DFT results

Crystal  System  Method  Remark  Reactive chemisorption energy, gas-phase reference (negative = exothermic) [eV]
HBr adsorbed on bare α-Al2O3(1-102)  coverage 0.82 per nm², reacted: split into Br (on Al) and H (on O), 1 Br-H bond opened  ωB97M-V//r²SCAN+rVV10  not checked against measurements; other products may be lower  -2.04
WF6 on clean diamond(100) with an (2×1) reconstruction of unbuckled dimers  coverage 0.99 per nm², reacted: split into WF4 (on C) and 2 × F (on C), 2 W-F bonds opened  rev-vdW-DF2//r²SCAN+rVV10  the same calculation in r2SCAN+rVV10 missed its lab check; other products may be lower  -1.73
Si2H6 adsorbed on the clean β-Si3N4(0001) surface  coverage 0.67 per nm², reacted: split into SiH2 (on N and Si), H (on Si) and SiH3 (on N and Si), 1 Si-H and 1 Si-Si bonds opened  ωB97M-V//r²SCAN+rVV10  not checked against measurements; the surface is metastable, as it has a lower form; other products may be lower  -6.92
MoCl5 adsorbed on fluorinated bixbyite In2O3(111) with 3.4 bridging F per nm²  coverage 0.56 per nm², reacted: split into MoOCl4 (with O from the surface, on F and In) and Cl (on In), 1 Mo-Cl bond opened  rev-vdW-DF2//r²SCAN+rVV10  not checked against measurements; other products may be lower  -2.93
hexafluoroacetylacetone (enol) adsorbed on GaN(0001), with NH2 on three in four of the top Ga atoms and NH3 on the rest  coverage 0.95 per nm², reacted: split into C5HO2F6 (unbound) and H (on N), 1 O-H bond opened  HSE06-D3//r²SCAN+rVV10  not checked against measurements; the slab has an unscreened polarization field; other products may be lower  -1.24
GaEt3 adsorbed on bare rutile TiO2(110)  coverage 0.87 per nm², reacted: split into GaC4H10 (on O) and C2H5 (on O), 1 Ga-C bond opened  RPBE-D3//r²SCAN+rVV10  not checked against measurements; electrons probably enter the slab's conduction band, so it's sensitive to the cell and method; depends on the slab's thickness; other products may be lower  -1.79
PH3 adsorbed on bare 4H-SiC(11-20)  coverage 0.93 per nm², reacted: split into PH2 (on C) and H (on Si), 1 P-H bond opened  ωB97M-V//r²SCAN+rVV10  the same calculation in r2SCAN+rVV10 missed its lab check; other products may be lower  -2.60
O2 on Ge(100)(2×1) with a single SH and a single H on each dimer, the SH groups aligned on one side of the row  coverage 0.78 per nm², reacted: 2 of its O on 1 Ge, inserted into a surface bond, and in the surface 1 Ge-Ge bond opened  ωB97M-V//r²SCAN+rVV10  not checked against measurements; other products may be lower  -1.63
SiMe3(NHSiMe3) adsorbed on bare monoclinic HfO2(001)  coverage 0.95 per nm², reacted: split into SiC3H10N (on Hf) and SiC3H9 (on O), 1 Si-N bond opened  ωB97M-V//r²SCAN+rVV10  not checked against measurements; the surface is metastable, as it has a lower form; other products may be lower  -3.24
Ti(OiPr)4 adsorbed on Si0.5Ge0.5(100)-(2×1), with one Cl on each dimer atom  coverage 0.41 per nm², reacted: split into TiC9H21O3Cl (with Cl from the surface, unbound) and C3H7O (on Si), 1 Ti-O bond opened  HSE06-D3//r²SCAN+rVV10  not checked against measurements; one random arrangement of the alloy; other products may be lower  -1.09
HNMe2 adsorbed on AlN(0001), with OH on three in four of the top Al atoms and H2O on the rest  coverage 1.00 per nm², reacted: C2H8N (with H from the surface, unbound)  rev-vdW-DF2//r²SCAN+rVV10  not checked against measurements; the slab has an unscreened polarization field; the surface is metastable, as it has a lower form; other products may be lower  -1.07
CF3COOH precursor or reactant on an unpassivated monoclinic ZrO2(-111) surface  coverage 0.75 per nm², reacted: split into C2O2F3 (on Zr) and H (on O), 1 O-H bond opened  ωB97M-V//r²SCAN+rVV10  not checked against measurements; other products may be lower  -3.06